DFT results

DFT (PBEsol) run on RhCo (P6_3/mmc) finished: cell volume per atom = 12.3 Å3/atom
PET-OMat-S (machine-learned potential) run on Sr2LaNbO6 (Pmm2), (001) in-plane biaxial strain of -1.5% finished: cell volume per atom = 17.9 Å3/atom